{"formula": "a 4-layer stack of WS2 in AbA CaC AcA CaC stacking", "case": "sites lettered from the bottom, anions in capitals", "xc": "optB86b-vdW", "remark": "not checked against measurements", "interplanar spacing across the van der Waals gap between layers 1 and 2 from the bottom [Å]": 3.066, "interplanar spacing across the van der Waals gap between layers 2 and 3 from the bottom [Å]": 3.072, "interplanar spacing across the van der Waals gap between layers 3 and 4 from the bottom [Å]": 3.074}